DFT results

According to r²SCAN, Mo_{Ti} in TiS2 (titanium(IV) sulfide) in I41/amd, no. 141 (1 out of 8) has a theoretical gap between filled and empty levels of 0.000 eV. According to LDA, a (010) slab of Nb8Ir in Fmmm, no. 69 (9.7 Å slab) has a density of states within about 0.2 eV of the Fermi level of 1.049 states/eV per atom. At the PBEsol+D3(BJ) level, a (100) slab of KP (potassium monophosphide) in P212121, no. 19 (6.0 Å slab) shows an ionization energy of 2.63 eV. According to LDA, MgY3Pd2CuAl2 in Amm2, no. 38 has a density of states within about 0.2 eV of the Fermi level of 0.639 states/eV per atom. At the GGA-PBEsol level, the (10-10) surface of Sc2Co3Al in P63/mmc (13.0 Å film) shows a largest spin moment on one atom of 0.840 μB. At the PET-OMAD-S (machine-learned potential) level, ordered Hf0.5Zr0.5Si2 in P-1, no. 2 shows a volume of 16.1 Å³/atom. At the GGA-PBEsol level, Ta substituting for W (site 1 of 2) in W3O8 in P2/c (1 in 12) shows a density of states within about 0.4 eV of the Fermi level of 0.394 states/eV per atom. According to BEEF-vdW, Hf3NbCN2 in I4mm, no. 107 has a theoretical band gap of 0.00 eV. At the vdW-DF-cx level, CsVN2 in Fd-3m (remark: doubtful) shows a hole mass (harmonic mean over directions) of 0.259 m_e. According to r²SCAN, Sn5Ge5Si2 in Cm, no. 8 has a lattice constant a of 18.46 Å, a lattice constant b of 4.236 Å and a lattice constant c of 8.542 Å. At the BEEF-vdW level, a (010) slab of YRuSi in Pnma, no. 62 (8.6 Å slab) shows a density of states within about 0.2 eV of the Fermi level of 0.739 states/eV per atom. At the BEEF-vdW level, a (001) slab of Zr2IrP in P21/m, no. 11 (21.2 Å slab) shows a work function of 2.73 eV. According to LDA, a freestanding sheet of MnCoS2 in P-4m2, no. 115 (1 layer thick) (remark: doubtful: it includes the strain energy of another functional's geometry) has an energy of formation of -0.66 eV/atom. According to GGA-PBEsol, Sc2TaNbO8 in Immm, no. 71 has a hole mass (harmonic mean over directions) of 2.087 m_e, a shear modulus (Hill average) of 93.38 GPa, a Young's modulus (Hill average) of 242.6 GPa, a highest zone-centre vibration of the computed cell of 806.3 cm⁻¹, a Poisson's ratio (Hill average) of 0.299 and a longitudinal speed of sound in a polycrystal of 7.514 km/s. According to rev-vdW-DF2, a slab cut parallel to the (010) plane of BaSr2Ga2Si2 (thickness: approx. 12 Å, indexing: ordered cell) has a work function of 3.49 eV. According to r²SCAN, Ti3VO8 in Immm, no. 71 has a density of 4.336 g/cm³, a mean distance to the nearest neighbour of 1.936 Å, a lattice constant a of 5.922 Å, a lattice constant b of 6.443 Å, a lattice constant c of 6.475 Å and a mean distance from V to its 6 nearest neighbours of 1.940 Å.